Q: What does hybrid DFT (HSE06) give for Sn2PtSe6 in R-3?
A: The calculated minimum vertical band gap is 1.896 eV and the hole effective mass mh* harmonically averaged over directions is 0.378 m0.

Task: estimate the PET-OMAD-S+D3(BJ) (machine-learned potential) result for CuBaAs in P213.
Answer: bulk elastic modulus 53 GPa

Task: estimate the rev-vdW-DF2 result for a free-standing 2D crystal of ScLuS2Br2 in Pmm2 (1-layer) (remark: doubtful).
Answer: IP 6.85 eV

Q: What does SevenNet-0 (machine-learned potential) give for Ru2CsAsP in Cmcm?
A: The bulk elastic modulus is 44 GPa.

Task: estimate the DFT (r2SCAN) result for chlorine-site bromine (1-fold site) in NbK2Cl6 in P4/mnc (1 of 24 replaced).
Answer: N(E) within ~0.4 eV of EF 0.808 states/eV per atom

Task: estimate the TM result for a neutral vacant aluminum site (2-fold site) in Al5Fe in I4/mcm (24-atom simulation cell).
Answer: N(E) within ~0.4 eV of EF 0.556 states/eV per atom, spin polarization ratio near the Fermi energy -20.67 %, net spin magnetisation per cell 3.297 μB and largest atomic spin magnetic moment 1.151 μB

Task: estimate the DFT (PBEsol) result for Ti3CN2 in Cmcm.
Answer: N(E) within ~0.4 eV of EF 0.345 states/eV per atom, Voigt–Reuss–Hill shear modulus 211.1 GPa, E_VRH 510.0 GPa, polycrystalline Poisson's ratio ν (Hill average) 0.208, longitudinal wave velocity of the polycrystalline aggregate 10.33 km/s and vt (polycrystal) 6.274 km/s

Q: What does hybrid DFT (HSE06) give for the (010) surface of Ag2HgSiS3Te in Cm (4.0 Å film)?
A: The calculated E_gap is 2.42 eV.

Q: What does M11-L give for a neutral platinum-on-gallium antisite defect in GaPt2Mg4Si in P-6m2 (32-atom simulation cell) (remark: doubtful)?
A: The N(E) within ~0.4 eV of EF is 0.273 states/eV per atom.

Q: What does rev-vdW-DF2 give for a neutral vacant tin site (6-fold site) in Sn3O4 in Pbam (42-atom supercell, Sn-rich conditions) (remark: doubtful: it includes the strain energy of another functional's geometry)?
A: The defect formation enthalpy ΔHf is 4.55 eV.

Task: estimate the r²SCAN+SOC result for the (001) surface of BaIrP in Cmce (7.7 Å film).
Answer: IP 3.92 eV

Task: estimate the r²SCAN+SOC result for the PtBa4P (001) surface in C2/c (film thickness 9.5 Å).
Answer: vacuum work function 2.31 eV

Task: estimate the DFT (LDA) result for the (11-20) surface of FeCo3Pd2 in P3m1 (5.2 Å film) (remark: doubtful: it includes the strain energy of another functional's geometry).
Answer: surface energy σ 2.60 J/m2

Q: What does PET-OMat-S (machine-learned potential) give for a neutral tin-on-lead antisite defect (site 2 of 2) in SnCdPb2Te4 in P4mm (pure-element reservoirs, 32-atom supercell)?
A: The defect formation enthalpy ΔHf is 0.19 eV.

Task: estimate the hybrid DFT (HSE06) result for the fluorite PaO2 (110) surface (film thickness 3.8 Å) (remark: doubtful: it includes the strain energy of another functional's geometry).
Answer: surface energy σ 1.08 J/m2

Task: estimate the DFT (PBEsol) result for iron-site lead in L10 FeNi (1 of 16 replaced) (remark: doubtful).
Answer: net spin magnetisation per cell 47.81 μB